Simulation summary

rhombohedral Nd2CoS [R-3m] / r2SCAN / bulk elastic modulus 65 GPa
Nb3C [Pmmn] / r2SCAN / bulk elastic modulus 206 GPa
rhombohedral Sm2Rh3Ge [R-3m] / r2SCAN / bulk elastic modulus 143 GPa
orthorhombic Cu3TaTe2S2 [Cmm2] / r2SCAN / bulk elastic modulus 39 GPa